Formula; Symmetry; Case; Theory; Remark; Result
tetragonal LaAu4; I4/mmm; (001)-oriented surface, 4.8-Å-thick slab; GGA-PBEsol; -; surface energy 0.96 J/m²
monoclinic Y4RuIr; C2/c; substitutional Ta impurity at the Y site (Ta_Y) (12-fold site), on 1 of 16 sublattice sites; SCAN+rVV10; -; density of states within about 0.4 eV of the Fermi level 0.796 states/eV per atom
tetragonal ZnGa3Al12; P4/mmm; substitutional Cd impurity at the Al site (Cd_Al) (site 3 of 5), on 1 of 24 sublattice sites; GGA-PBEsol; -; substitution energy 0.43 eV
KSnF3; R-3; -; HSE; -; "calculated widest gap near the Fermi level 4.945 eV; calculated gap between filled and empty levels 4.945 eV"
tetragonal YFeSi; P4/nmm; substitutional Ti impurity at the Y site (Ti_Y), on 1 of 8 sublattice sites; r²SCAN; -; density of states within about 0.4 eV of the Fermi level 0.732 states/eV per atom
trigonal Mg6PtIn2; P31m; substitutional Co impurity at the Pt site (Co_Pt), on 1 of 6 sublattice sites; MACE-MPA-0 (machine-learned potential); -; substitution energy 2.46 eV
L12 TiAl3; Pm-3m; Ni substituting for Al, 1 in 24; HISS; -; density of states within about 0.4 eV of the Fermi level 0.344 states/eV per atom
rhombohedral Na2TcI6; R-3; -; optB88-vdW; -; density of states within about 0.4 eV of the Fermi level 0.840 states/eV per atom
triclinic Sb2CrS6; P-1; substitutional Se impurity at the S site (Se_S) (next to 1 Cr and 2 Sb), on 1 of 24 sublattice sites; rVV10; -; "lattice constant a 3.673 Å; lattice constant b 7.244 Å; lattice constant c 8.014 Å; mean distance from the doped site to its 3 nearest neighbours 2.675 Å; change in volume per atom 0.584 %"
Cs2ThI6; -; (111) thin film, approximately 14 Å thick, indexed in the unit cell of the ordered structure; HSE; -; calculated smallest direct gap 4.024 eV
orthorhombic BaMgSi; Pnma; (010)-oriented surface, 11.9-Å-thick slab; LDA; doubtful: it includes the strain energy of another functional's geometry; surface energy 0.88 J/m²
Pd4Te; P-421c; (110) surface, 11.4 Å film; PET-OMat-S (machine-learned potential); -; surface energy 0.67 J/m²
L12 AgCu3; -; (111)-oriented surface, 6.4-Å-thick slab; WC; doubtful: it includes the strain energy of another functional's geometry; surface energy 1.41 J/m²
rhombohedral Sb2Se2Te; R-3m; -; HSE06+D3(BJ); -; "calculated widest gap near the Fermi level 0.693 eV; calculated gap between filled and empty levels 0.693 eV"
orthorhombic V5Ge; Cmmm; (010)-oriented surface, 18.4-Å-thick slab; HSE; doubtful: it includes the strain energy of another functional's geometry; surface energy 3.25 J/m²
tetragonal Ta2Mo; I4/mmm; (110)-oriented surface, 6.8-Å-thick slab; rMS-RPBEl; -; density of states within about 0.2 eV of the Fermi level 1.035 states/eV per atom
trigonal Hf6NO; P-31c; -; MACE-MPA-0 (machine-learned potential); -; bulk modulus 160 GPa
tetragonal WRhPtNi; I-4m2; substitutional Cu impurity at the Pt site (Cu_Pt), on 1 of 8 sublattice sites; PET-OMat-S (machine-learned potential); -; substitution energy 1.08 eV
monoclinic Sr2FeTaO6; P21/c; (010)-oriented surface, 5.6-Å-thick slab; HSE; not the ground state; largest spin moment on one atom 3.910 μB
monoclinic KEuPdO3; C2/m; (100)-oriented surface, 18.9-Å-thick slab; GGA-PBEsol; -; "mean distance to the nearest neighbour 2.157 Å; distance between the film's outermost nuclei 16.68 Å; shortest distance between two atoms 1.959 Å"
Mg4In5Ga; P-1; -; rev-vdW-DF2; -; density of states within about 0.4 eV of the Fermi level 0.391 states/eV per atom
ZnHfN2; P3m1; (11-20) surface, 9.7 Å film; HSE12; doubtful: it includes the strain energy of another functional's geometry; surface energy 1.68 J/m²
Cs2HfBr2Cl3I; Fmm2; -; r²SCAN; -; volume 36.5 Å³ per atom
cubic Ba2TbSbO6; Fm-3m; (110)-oriented surface, 8.9-Å-thick slab; HSEsol; -; electron affinity 2.91 eV